dried non-crystalline SiO2 with strained, surface-exposed Si and free OH at an areal density of 1.4 nm⁻², surface Si atom (bonded to 4 O, and to O of the adsorbate; 1.5 Å below the adsorbate-free surface's top heavy atom) beside intact adsorbed SiMe3(OEt), adsorbed at a surface density of 0.69 × 10¹⁴ per cm² | r2SCAN ΔSCF on r2SCAN+rVV10 geometries (remark: its lab check passed, but had no case like this; one small patch, and a learned potential made the glass; the surface is metastable, as it has a lower form) | Si 2p3/2 binding energy (referenced to the vacuum level of the adsorbate-free surface, calibrated to one measured line): 109.33 eV | XPS chemical shift of Si 2p3/2 from the substrate component: 0.52 eV | initial-state part of BE(Si 2p3/2) − BE(substrate Si 2p3/2): 0.81 eV | core-hole screening contribution to the Si 2p3/2 BE shift relative to the substrate signal: -0.29 eV
diamond cubic Si [Fd-3m], B on Si's site next to interstitial Ni, in its lowest form at each charge | HSE06 | ε(0/−1) − Ev: 0.54 eV | pressure dependence of the (0/-1) level above EV, d(ET − EV)/dP: -17 meV/GPa | pressure derivative of the (0/-1) level depth below the conduction-band minimum: -1 meV/GPa
P42/nmc-phase ZrO2 (tetragonal), epitaxial constraint: polar phase (101), biaxial strain +1%, orientation chosen by lowest energy for this phase | PBEsol (remark: not checked against measurements) | one third of the trace of the optical dielectric tensor: 5.57
Mo [No. 229], [1-10] step on the (110) surface, non-reconstructed (5 5 -2) vicinal slab, 1 ML step height, 7.8 Å terrace width | PBEsol (remark: such dipoles came out smaller than the few measured ones) | step dipole moment per repeat unit (positive when it reduces the work function): 0.416 D
bare TiN(100), reaction MoCl5 → MoCl4* + Cl* at a full inhibitor layer of thiophene (bound by thiophene → C4H3S* + ½ H2; 3.9 per nm²), less one molecule per cell,, 1.78 nm² cell | r2SCAN+rVV10 | Mo–Cl distance between the reacting atoms in the transition state: 3.35 angstrom | Cl–Ti distance between the reacting atoms in the transition state: 2.43 angstrom
electron-impact dissociative attachment of RhO(OH)2 gas forming Rh(OH)2 and O⁻ | CCSD(T)//ωB97X-D3(BJ) (remark: not checked against measurements; some of this molecule's thresholds have a large triples correction) | thermodynamic energy threshold E_thr at 0 K: 2.67 eV
beta-SiC, C-site Er | HSE06 | dNN(Er–C) at q = +1: 2.44 angstrom | Δr(Er) from the lattice site, q = +1: 0.92 angstrom | dNN(Er–C) at q = 0: 2.44 angstrom | Δr(Er) from the lattice site, q = 0: 0.90 angstrom
the gas-phase dissociative ionization e⁻ + NiCp(OH) → Ni(OH)⁺ + Cp + 2 e⁻ | PBE0-D3(BJ)//ωB97X-D3(BJ) (remark: not checked against measurements) | thermodynamic energy threshold E_thr at 0 K: 11.79 eV
cyclo[CCCH2CHCCHCHCH2]_ad + O_ad → cyclo[CCCH2CHCCCHCH2]_ad + OH_ad on the (211) surface of Rh | optB88-vdW//rev-vdW-DF2 (remark: the same calculation in rev-vdW-DF2 missed its lab check) | activation energy relative to the separately adsorbed reactants: 1.26 eV
NaAlGe [P4/nmm], r2SCAN structure | HSE06 | average carrier speed at the Fermi level: 4.80 ×10⁵ m/s
gaseous N(OH), name: hydroxonitrogen | ωB97M-V//ωB97X-D3(BJ) (remark: not checked against measurements; more diffuse functions might bind the anion more; the ion is at best metastable) | adiabatic electron affinity: -0.17 eV | vertical detachment energy (VDE) of the anion: 0.06 eV
single Hf atom on free-standing graphene with an N-doped divacancy (4 rim C atoms replaced by N) | RPBE on r2SCAN+rVV10 geometries (remark: not checked against measurements; leaving the opening costs more) | energy barrier for passing through the monolayer from the landing site: 1.43 eV
two-atom system of uncharged Br and I in free space, lowest-energy electronic solution found, vs. two non-interacting atoms | scalar-relativistic CCSD(T) (remark: not checked against measurements) | pair potential V(r) at r = 2.2 Å: -1.268 eV | pair potential V(r) at r = 2.4 Å: -1.985 eV
the reaction NH2* → NH* + H* on Ru(0001) precovered with 5.9 NH per nm², 1.02 nm² cell | optB88-vdW//rev-vdW-DF2 (remark: not checked against measurements; the layer rearranges into a lower form than its reference) | surface reaction energy ΔE, each adsorbate in its own cell: -0.28 eV
the reaction SiH2Br* → SiH2* + Br* on Si/Ti-terminated C54-TiSi2(131) (axes a < b < c) | rev-vdW-DF2 | length of the breaking Si-Br bond in the transition state: 2.83 angstrom | ν‡ (magnitude of the imaginary frequency, fixed slab): 69 cm^-1 | net charge on the adsorbate at the saddle point (Bader partitioning): -0.76 e | zero-point energy correction to the forward activation energy: -0.01 eV
amorphous-phase HfO2, reaction Hf-O + NH3 → Hf-NH2 + H-O of one molecule with one Hf-O bond, at one 2.2 Å bond picked as typical, with the attacked Hf bonded to 6 O, and the leaving O to 4 Hf at angles of 99°, 102° and 105° to the bond, before the molecule comes | r2SCAN+rVV10 (remark: a learned potential made the glass) | net Bader charge of the hafnium atom under attack: 2.64 e | Bader charge of the leaving oxygen: -1.34 e
gaseous WF2 | PBE0-D3(BJ) (remark: spin-orbit coupling is treated only roughly; a ground state's spin is unsure) | energy of the quintet relative to the triplet: 2.1 kJ/mol | triplet → BS singlet spin-state energy ΔE: 23.1 kJ/mol
(0001) surface of β-Si3N4 covered by 6.0 NH2 and 6.0 NH per nm², reaction N-AlMe(OiPr)* + NH3 → N-Al(NH2)(OiPr)* + CH4 (co-reactant's ligand exchange; following N-H* + AlMe2(OiPr) → N-AlMe(OiPr)* + CH4; the grafted Al is bonded to one N and two NH2 of the surface), surface cell area 1.50 nm² | ωB97M-V//r2SCAN+rVV10 with a CCSD(T) cluster correction (remark: r2SCAN+rVV10 missed its lab check on barriers; a lower path may exist) | activation barrier relative to the adsorbed state: 1.39 eV | transition-state energy relative to the separated reactants: 1.04 eV | reverse barrier from an intermediate: 2.15 eV | effective energy barrier including the desorption step (largest climb from any state to any later state): 1.39 eV
corundum (Al2O3), C interstitial, net magnetization 0 μB (q = +4), 1 μB (q = +3), metastable geometry for q = +3 | HISS (remark: the same atoms are lower as another defect; an unsure charge correction; this method missed its lab check) | ε(+4/+3) − Ev: 6.65 eV | Ec − ε(+4/+3): 2.79 eV
cleavage of the Si–O bond in the Ti silicate model cluster Si(OH)3-OTi(OH)3 by aqueous OH⁻, 3 additional explicit water molecules, 1 M etchant, associative mechanism | PBE0-D3(BJ)/SMD//B3LYP-D4 (remark: this method missed its lab check; the change with temperature is unreliable; the metal has fewer neighbors than in many solids, so may react far more easily than its film; the metal may hold too few waters; forms with a further bridge, which can be much lower, were left out) | log10 of the Eyring rate constant per bond (s⁻¹) at 80 °C and 1 M etchant: 1.0
antipolar Pbca-HfO2 with 3.12% of the host cations replaced by barium and 1.56% of the oxygen sites left vacant to compensate, epitaxially strained to the (001) plane of the polar phase at +3% biaxial strain, in its own lowest-energy orientation, single Hf31BaO63 SQS | LDA (remark: not checked against measurements) | theoretical band-gap energy (counting any defect levels): 3.97 eV
MgF2 (110), reaction Mg(DME)* + 2 F* → Mg vacancy + MgF2(DME)(g) (DME = 1,2-dimethoxyethane) at a top Mg atom (originally bonded to 5 F), surface unit cell of 1.58 nm² | HSE06-D3(BJ)//r2SCAN+rVV10 (remark: not checked against measurements) | desorption energy of the volatile etch product: 6.24 eV
the aqueous cleavage of the Si-As bond of SiH2(OH)-AsH2 (a cluster model of arsenic-doped silicon) by HF2⁻, 3 further explicit waters, etchant at 1 mol/L, associative path | PBE0-D3(BJ)/SMD//B3LYP-D4 (remark: this method missed its lab check) | free energy of activation ΔG_act (25 °C, max. rise from reactants or any prior minimum): 47.3 kJ/mol | log10 of the Eyring rate constant per bond (s⁻¹) at 25 °C and 1 M etchant: 4.5
a free-standing (10-10) film of 2 cation layers cut from hexagonal (P-3m1) La2O3, indexed on a 3.9 × 3.9 × 6.1 Å cell, bare | PBEsol on r2SCAN+rVV10 geometries (remark: not checked against measurements; it may have no barrier to the lower form; only metastable) | specific surface energy (mean of both faces): 1.31 J m-2 | energy relative to the bulk hexagonal (P-3m1) phase: 975.3 meV per cation | magnitude of the vacuum-level offset between the two faces: 0.00 eV
amorphous oxide with a metal composition of In:Ga:Zn = 1:2:1, O atom (bonded to 3 Ga; 3.48 Å from the defect) at interstitial H (charge -1; as H on metal; nearest metals Ga at 1.7 Å, Zn at 1.7 Å, Ga at 2.5 Å, Zn at 2.7 Å and Ga at 3.0 Å) | HSE06 on r2SCAN geometries (remark: such values missed their lab check; a learned potential made the glass; usually not the lowest form at this charge; includes a lasting rearrangement of the glass) | electric quadrupole coupling constant C_Q of the O-17 nucleus: 5.42 MHz
N vacancy near the interface of a Si3N4 layer on the polar faces of GaN, GaN(000-1)/a-Si3N4, N face, interface 2, 4.0 Å into a-Si3N4, site coordinated by 3 Si | TASK (remark: one site in one model; shallow levels aren't counted; the defect moves or rebonds away from this site) | stable charge state q at EF = EV (GaN): 3 e | q (EF at GaN CBM): -1 e
adsorbate-free Cu(110), surface Cu atom (bonded to 7 Cu; level with the surface's top heavy atom; one of 12 alike) | r2SCAN ΔSCF on r2SCAN+rVV10 geometries | Cu 2p3/2 core-level binding energy relative to EF (calibrated against one experimental peak): 932.38 eV | XPS chemical shift of Cu 2p3/2 from the substrate component: -0.43 eV | initial-state part of BE(Cu 2p3/2) − BE(substrate Cu 2p3/2): -0.71 eV | core-hole screening contribution to the Cu 2p3/2 BE shift relative to the substrate signal: 0.28 eV
titanium-doped ZrO2 in the polar Pca2_1 phase, Ti on 3.12% of cation sites, zero external stress, random alloy modelled by one Zr31TiO64 SQS | r2SCAN+rVV10 | average Bader charge of Ti: 2.35 e | average Bader charge of Zr: 2.69 e | average Bader charge of O: -1.34 e
interstitial hydrogen in amorphous indium gallium zinc oxide (In:Ga:Zn = 2:1:2), number of atoms: 161, sample index: 4, Fermi level: CBM, reference: ½H2 | HSE06 (remark: a learned potential made the glass; not checked against measurements) | E_form at the most stable site (q = -1, hydride only for q = -1): 0.86 eV
second transition state in the aqueous cleavage of the Si-F bond of Si(SiH3)3-F (a cluster model of silicon after a halogen's etch) by OH⁻, 4 further explicit waters, etchant at 1 mol/L, associative path; at this point: Si-F breaks | ωB97M-V/SMD//B3LYP-D4 | Wiberg bond order between the central Si and the leaving F: 0.14 | IAO partial charge of the central Si: 0.62 e | net atomic charge of the leaving F from IAO population analysis: -0.71 e
zinc-blende GaP [No. 216], Ga monovacancy, charge -2, spin 1/2, about C3v symmetry, nucleus: Ga with 4 P at 2.32 to 2.39 Å, 4.48 Å from the atom with the most spin, mean of 6 alike | HSE06 (remark: the isotropic part lacks core polarization) | principal value of A(⁶⁹Ga) closest to zero: -8.00 MHz | intermediate-magnitude principal value of the ⁶⁹Ga hyperfine tensor: -8.47 MHz | principal value of A(⁶⁹Ga) with the greatest magnitude: -9.01 MHz
reaction Mo(N(CH3)2)(NH)* → Mo(HN(CH3)2)N* on Mo/N-terminated β-Mo2N(001) | r2SCAN+rVV10//rev-vdW-DF2 (remark: the same calculation in rev-vdW-DF2 missed its lab check) | activation energy from the adsorbed reactant: 2.37 eV